Within r²SCAN, the (11-20) surface plane of hexagonal Al2NiPtTi2 (P-6m2, No. 187) (4.3 Å slab) is found to have a mean nearest-neighbour distance of 2.596 Å, a z_max − z_min of the slab's atomic positions of 2.706 Å and a minimum distance between any two atoms of 2.550 Å.
Within r²SCAN, a Bi_S center (site 1 of 3) in monoclinic Sn3WS5Se3 (Cm, No. 8) (substituted fraction x = 1/10) is found to have a substitution energy of 0.9 eV.
The (100) surface plane of monoclinic Pd2Te2SeS (P21, No. 4) (18.3 Å slab) was studied in HSE06, where its calculated band-gap energy equals 0.0 eV.
The (111) surface plane of cubic PdSr2Ba6 (Fm-3m, No. 225) (14.4 Å slab) was studied in r²SCAN, where its electron work function equals 2.4 eV.